Simulation summary

With r2SCAN+rVV10, we obtain for the Fm-3m Cu(111)/P21/c BaO2H2(001) interface (remark: this method failed a lab check: work of separation) a work of separation per unit area of 0.744 J/m^2.

With r2SCAN+rVV10 with HSE06 band edges, we obtain for an I4/mcm Ta5Si3(101)/I-42d CuInTe2(110) Schottky contact, lattice match 2 (remark: this method failed a lab check: a barrier's change between two metals on one substrate) an n-type Schottky barrier of 0.388 eV and a p-type Schottky barrier of 0.443 eV.

With r2SCAN+rVV10, we obtain for the P6222 TaGe2(10-11)/C2/c Nb2O5(100) interface (remark: this method failed a lab check: work of separation) a work of separation per unit area of 1.14 J/m^2.

With r2SCAN+rVV10, we obtain for the C2/m Ti8Se3(001)/P-4m2 Ga2AsP(100) [zincblende (110)] interface (remark: this method failed a lab check: work of separation) a work of separation per unit area of 2.05 J/m^2.

Calculations on the Cmce P(010)/Pna21 ZnGeN2(010) interface with r2SCAN+rVV10 yield a work of separation per unit area of 0.605 J/m^2, a shortest nearest-neighbour distance across the interface of 1.72 Å and a potential step due to the interface dipole of -0.0471 eV.

With r2SCAN+rVV10, we obtain for the P42/mnm MgF2(100)/P4/nmm LaSF(001) interface, lattice match 2 a work of separation per unit area of 0.607 J/m^2, a shortest nearest-neighbour distance across the interface of 2.26 Å and a potential step due to the interface dipole of 0.216 eV.

With r2SCAN+rVV10, we obtain for the Pm-3m CuAu3(111)/R3m ZrCl2(0001) interface a shortest nearest-neighbour distance across the interface of 3.24 Å and a potential step due to the interface dipole of 0.875 eV.

With r2SCAN+rVV10 with HSE06 band edges, we obtain for the interface between Pt(111) and SnO2(110) an n-type Schottky barrier of 0.522 eV.

With r2SCAN, we obtain for Mg3Se2S (space group P-3m1) an atomic volume of 19.5 Å3/atom.

With HSE06 with spin–orbit coupling, we obtain for In0.6875Ga0.3125As0.4375P0.5625/In0.6875Al0.125Ga0.1875As0.1875P0.8125 (substrate: InP(001)) a band offset CBM(In0.6875Al0.125Ga0.1875As0.1875P0.8125) − CBM(In0.6875Ga0.3125As0.4375P0.5625) of 0.239 eV, a band offset VBM(In0.6875Ga0.3125As0.4375P0.5625) − VBM(In0.6875Al0.125Ga0.1875As0.1875P0.8125) of 0.161 eV, a computed band gap E_g of In0.6875Ga0.3125As0.4375P0.5625 of 0.994 eV and a computed band gap E_g of In0.6875Al0.125Ga0.1875As0.1875P0.8125 of 1.39 eV.

With r2SCAN+rVV10 with HSE06 band edges, we obtain for a Fm-3m PbTe(100)/P42/mnm MgF2(100) heterostructure a band offset VBM(PbTe) − VBM(MgF2) of 6.43 eV and a band offset CBM(PbTe) − CBM(MgF2) of -2.81 eV.

Calculations on Pnma LaInO3(100) on Pn-3m Cu2O(110), fit 2 with r2SCAN+rVV10 yield a work of separation per unit area of 1.40 J/m^2, a shortest nearest-neighbour distance across the interface of 1.79 Å and a potential step due to the interface dipole of -0.554 eV.

With r2SCAN+rVV10 with HSE06 band edges, we obtain for I4/mcm W2B(001) on I-42d MgGeP2(001) (remark: this method failed a lab check: a barrier's change between two metals on one substrate) an n-type Schottky barrier of 1.21 eV and a p-type Schottky barrier of 0.875 eV.

With HSE06 with spin–orbit coupling, we obtain for InAs/InP on InAs0.5P0.5(001) a band offset CBM(InP) − CBM(InAs) of 0.479 eV, a band offset VBM(InAs) − VBM(InP) of 0.405 eV, a computed band gap E_g of InAs of 0.315 eV and a computed band gap E_g of InP of 1.20 eV. Experimentally, the interface of InP with InAs has a conduction band offset of 0.5 eV (InP's edge is the higher).

Calculations on a HfSr electrode on amorphous Al2O3 with r2SCAN (remark: a learned potential made the glass) yield a work function of the separated electrode of 2.58 eV and a work per unit area to separate the interface without relaxation of 2.66 J/m^2.

Calculations on Fm-3m LaBi(100) on I41/a CaWO4(001) with r2SCAN+rVV10 (remark: this method failed a lab check: work of separation) yield a work of separation per unit area of 0.607 J/m^2.